Compound & Space group & Case & Method & Remark & Result \\
\hline
C (110) surface & Fd$\bar{3}$m, #227 & 18.9 Å slab, with a stepped cut in a cell of 2.52 × 7.12 Å, for the outermost C atom & DFT-r2SCAN & - & net Bader charge 0.00 e; nearest-neighbor C-C distance 1.441 Å; on-site magnetic moment m 0.00 Bohr magnetons \\
Si (211) surface & Fd$\bar{3}$m, #227 & 18.9 Å slab, a cut that shares one atomic plane's atoms between the two sides, reconstructed in a cell of 3.85 × 18.84 Å, for the outermost Si atom & DFT-r2SCAN & may depend on the slab's thickness; the slab may have begun to change phase, so it may depend on the thickness & net Bader charge 0.31 e; nearest-neighbor Si-Si distance 2.337 Å; on-site magnetic moment m 0.00 Bohr magnetons \\